DFT results

DFT (r2SCAN) predicts that the Ca<sub>i</sub> defect in silicon (spin-polarized, total moment 0 μB at charge state +2 and 1 μB at charge state +1) (remark: other motions may carry the capture; the carrier changes its orbital on the way; depends on the cell's size; such barriers missed their lab check, and real ones can be far lower) has a Marcus capture barrier (electron capture at charge +2) of 0.83 eV. DFT (r2SCAN) gives Zr<sub>Hf</sub>-H<sub>i</sub> in monoclinic hafnia (N↑ − N↓ equivalent to 1 μB at q = 0 and 0 μB at q = -1, higher-lying local minimum at q = -1) (remark: one charge is never the lowest (negative U); one charge would lose its carrier to a band; from an extrapolated curve; such barriers missed their lab check, and real ones can be far lower) a Marcus capture barrier (electron capture at charge 0) of 0.18 eV. HISS gives the Au<sub>Si</sub> defect in 4H-silicon carbide (h configuration on the Si sublattice, M(q = -1) = 2 μ_B, M(q = -2) = 1 μ_B) (remark: such barriers missed their lab check, and real ones can be far lower) a Marcus capture barrier (electron capture at charge -1) of 0.77 eV. DFT (r2SCAN) gives the Br<sub>O</sub> defect in corundum (aluminum oxide) (N↑ − N↓ equivalent to 1 μB at q = +2 and 0 μB at q = +1, higher-lying local minimum at q = +2) (remark: one charge is never the lowest (negative U); one charge would lose its carrier to a band; from an extrapolated curve; such barriers missed their lab check, and real ones can be far lower) a Marcus capture barrier (hole capture at charge +1) of 0.40 eV.